Simulation summary

We ran HSE on InSnSb [#156] (under uniaxial strain of +0.75% in the [0001] direction) and found that its lowest optical phonon at the zone centre (negative if imaginary) is 71.41 cm⁻¹.
When dipotassium monosulfide (K2S) [#136] is calculated with DD-r2SCANH, the computed smallest direct gap is 3.652 eV.